DFT results

ωB97M-V//r2SCAN+rVV10 gives the reaction MoOCl4 → MoOCl4* (with its Mo=O added across a bond of the surface's Si, which opens) on noncrystalline SiO2 with a surface Si-CH3 concentration of 4.1 per nm² (1.45 nm² cell) (remark: r2SCAN+rVV10 missed its lab check on barriers; an unconfirmed saddle; may include the release of crowding strain; one patch of a glass that a learned potential made; the slab may have a lower form) a reaction barrier from the adsorbed state of 1.54 eV and an ETS − E(separated reactants) of 0.87 eV.
RPBE//r2SCAN+rVV10 predicts that the reaction Si3H8(g) → SiH(SiH3)2* + H* (dissociative adsorption) at the two atoms of the upper terrace's last dimer (bare Si and bare Si) on otherwise H-saturated Si(001)(2×1) containing rebonded SB steps (4.73 nm² cell) (remark: r2SCAN+rVV10 missed its lab check on barriers) has an energy barrier measured from the adsorbed state of -0.08 eV, a saddle-point energy relative to the separated reactants of 0.26 eV, a reverse activation energy of 1.94 eV and a maximum uphill energy along the reaction pathway, from any state to any later one of 0.34 eV.